First-principles data

SrMgS2O8 (R-3), neutral O vacancy (4-fold site), 48-atom cell, from the pure elements
functional: PBEsol
defect formation energy: 2.98 eV

monoclinic AlIn₅As₃Sb₃ (Pm, #6), neutral H interstitial (Hᵢ), supercell size: 24 atoms, reference: pure elements
functional: rMS-RPBEl
remark: doubtful: it includes the strain energy of another functional's geometry
defect formation energy: 1.28 eV

orthorhombic AgCs₂As (Cmcm, #63), neutral interstitial Cs (Csᵢ), supercell size: 32 atoms, reference: pure elements
functional: PBEsol
remark: doubtful
defect formation energy: 2.14 eV

orthorhombic ordered AlAs₀.₅Sb₀.₅ (Pmc2₁, #26), neutral As vacancy (V(As)), supercell size: 64 atoms, reference: pure elements
functional: HSE06
remark: doubtful: it includes the strain energy of another functional's geometry
defect formation energy: 4.48 eV

cubic Ca₃SbBr₃ (Pm-3m, #221), neutral Sb vacancy (V(Sb)), supercell size: 28 atoms, reference: pure elements
functional: MACE-MPA-0 (machine-learned potential)
defect formation energy: 3.33 eV

orthorhombic Au₃Ba₂Ge (Pmm2, #25), neutral Ge-on-Au antisite (Ge(Au)) (next to 1 Au and 2 Ge), supercell size: 24 atoms, reference: pure elements
functional: MACE-MPA-0 (machine-learned potential)
defect formation energy: 0.40 eV

tetragonal Tl₂MgSiTe₄ (I-42m, #121), neutral Si vacancy (V(Si)), supercell size: 32 atoms, reference: pure elements
functional: HSE06
remark: doubtful: it includes the strain energy of another functional's geometry
defect formation energy: 2.35 eV

orthorhombic SnZnFeO₄ (Imma, #74), neutral H interstitial (Hᵢ), supercell size: 28 atoms, reference: pure elements
functional: r2SCAN
defect formation energy: 1.45 eV

IrCuIn4 (Fmmm), neutral In-on-Ir antisite, 24-atom cell, from the pure elements
functional: PBEsol
remark: doubtful
defect formation energy: 1.24 eV

tetragonal Al₂AuNb (P4/mmm, #123), neutral Al-on-Nb antisite (Al(Nb)), supercell size: 32 atoms, reference: pure elements
functional: PBEsol
defect formation energy: 1.78 eV

orthorhombic Al₄Pt₂MoNb (Pmm2, #25), neutral Mo vacancy (V(Mo)), supercell size: 32 atoms, reference: pure elements
functional: r²SCAN+SOC
remark: doubtful: it includes the strain energy of another functional's geometry
defect formation energy: -0.39 eV

rhombohedral GaCr₃Mn₂S₈ (R-3m, #166), neutral Cr vacancy (V(Cr)), supercell size: 28 atoms, reference: pure elements
functional: PBEsol
defect formation energy: 3.35 eV